{"formula": "Ti4PN2S", "sg": "P-6m2", "xc": "r2SCAN", "ρλ along the worst axis [×10⁻¹⁶ Ω m²]": 16.0}
{"formula": "GaV2O4", "sg": "I41/amd", "xc": "r²SCAN+U", "max. atomic-sphere spin moment m_s [μ_B]": 1.83, "avg. spin splitting (VBM − 1 eV to VBM) [eV]": 0.093, "average spin splitting within 1 eV above the conduction band minimum [eV]": 0.28, "largest transport spin polarization [%]": 76, "ΔE (lowest non-altermagnetic order minus lowest altermagnetic order) [meV per magnetic atom]": 43}
{"formula": "HfNi₂Pt", "sg": "Cmcm, no. 63", "xc": "r2SCAN", "size of the Ni NMR quadrupolar coupling C_Q [MHz]": 11.6, "maximum nickel nuclear quadrupole resonance (NQR) frequency [MHz]": 6.24}
{"formula": "Mg₃Co₃Si₈", "sg": "F4̄3m, no. 216", "xc": "r2SCAN", "d_NN(Co–Si) [angstrom]": 2.27, "d_NN(Mg–Co) [angstrom]": 2.70, "d_NN(Mg–Si) [angstrom]": 2.87}